At the r2SCAN+rVV10 level, the short-circuited HfN(111)/wz-ZnO(0001)/HfN(111) heterostructure with each electrode terminated by its Hf plane (8 cation planes thick, rock-salt HfN strained to fit the film, single domain, planes counted from the interface that the polarization points away from) (remark: not checked against measurements; an interface reacted) shows an out-of-plane polar offset Δz(cation–anion) at cation plane 7 of 0.73 angstrom and an out-of-plane polar offset Δz(cation–anion) at cation plane 8 of -2.05 angstrom.

According to r2SCAN+rVV10, a shorted capacitor of tetragonal (P4mm) BaTiO3 (001) between O-ended RuO2(110) electrodes (11 cation planes thick, ending in TiO2, rutile RuO2 strained to fit the film, abrupt single-domain model, polarity named as it started, planes counted from the interface that the polarization points away from) (remark: not checked against measurements; the film didn't stay uniform, so its phase and any polarization are only the starting ones) has an out-of-plane polar offset Δz(cation–anion) at cation plane 7 of 0.08 angstrom, an out-of-plane polar offset Δz(cation–anion) at cation plane 8 of 0.06 angstrom, an out-of-plane polar offset Δz(cation–anion) at cation plane 9 of 0.08 angstrom, an out-of-plane polar offset Δz(cation–anion) at cation plane 10 of 0.05 angstrom and an out-of-plane polar offset Δz(cation–anion) at cation plane 11 of 0.02 angstrom.

According to r2SCAN+rVV10, the short-circuited HfN(111)/wz-Zn$_{0.67}$Mg$_{0.33}$O(0001)/HfN(111) heterostructure with each electrode terminated by its N plane (monodomain layer 8 cation planes thick, lower-fraction cation ordered into zigzag chains, abrupt junctions, B1-phase HfN strained to be commensurate with the layer, plane index rising toward the interface P points to) (remark: not checked against measurements; an electrode reconstructed) has an out-of-plane polar offset Δz(cation–anion) at cation plane 7 of 0.59 angstrom and an out-of-plane polar offset Δz(cation–anion) at cation plane 8 of 0.60 angstrom.

At the r2SCAN+rVV10 level, the short-circuited NbN(111)/wz-Al$_{0.86}$Sc$_{0.14}$N(0001)/NbN(111) heterostructure with each electrode terminated by its Nb plane (monodomain layer 8 cation planes thick, lower-fraction cation ordered into zigzag chains, abrupt junctions, B1-phase NbN strained to be commensurate with the layer, plane index rising toward the interface P points to) (remark: not checked against measurements) shows an out-of-plane polar offset Δz(cation–anion) at cation plane 7 of 0.59 angstrom and an out-of-plane polar offset Δz(cation–anion) at cation plane 8 of 0.61 angstrom.

At the r2SCAN+rVV10 level, a short-circuited metal-insulator-metal stack (metal: Mo(110), insulator: wurtzite Al$_{0.67}$Sc$_{0.33}$N(0001)) (8 cation planes thick, ordered alloy with zigzag chains of the rarer cation, bcc Mo strained to fit the film, single domain, with 1/3 O added for each outermost cation at its top interface, polarized away from the top interface, planes counted from the interface that the polarization points away from) (remark: not checked against measurements; an interface reacted) shows an out-of-plane polar offset Δz(cation–anion) at cation plane 7 of 0.50 angstrom and an out-of-plane polar offset Δz(cation–anion) at cation plane 8 of 0.53 angstrom.

According to r2SCAN+rVV10, a short-circuited metal-insulator-metal stack (metal: Pt(111), insulator: wurtzite Al$_{0.67}$Sc$_{0.33}$N(0001)) (8 cation planes thick, ordered alloy with zigzag chains of the rarer cation, fcc Pt strained to fit the film, abrupt single-domain model, polarized from bottom to top, with one N vacancy in the layer of cation plane 2 from the bottom, one per 55 Å², neutral cell, planes counted from the interface that the polarization points away from) (remark: not checked against measurements) has an out-of-plane polar offset Δz(cation–anion) at cation plane 7 of 0.52 angstrom and an out-of-plane polar offset Δz(cation–anion) at cation plane 8 of 0.57 angstrom.

According to r2SCAN+rVV10, the short-circuited NbN(111)/wz-Al$_{0.86}$B$_{0.14}$N(0001)/NbN(111) heterostructure with each electrode terminated by its N plane (thickness 8 cation planes, zigzag-ordered alloy, rock-salt NbN electrode strained to the film, single domain, plane 1 adjacent to the interface the polarization points away from) (remark: not checked against measurements; an electrode reconstructed; an interface reacted) has an out-of-plane polar offset Δz(cation–anion) at cation plane 7 of 0.54 angstrom and an out-of-plane polar offset Δz(cation–anion) at cation plane 8 of 0.59 angstrom.